Calculated properties

Calculations on Sn$_{2}$SSe$_{3}$ (#156) with r2SCAN+rVV10 yield a density of electronic states g(E) within roughly 0.2 eV on either side of the Fermi level of 0.353 states/eV per atom.
Calculations on Sn$_{3}$ZnS$_{4}$ (#166) with PET-MAD-S 1.6 (machine-learned potential) yield an atomic volume of 22.3 Å³ per atom.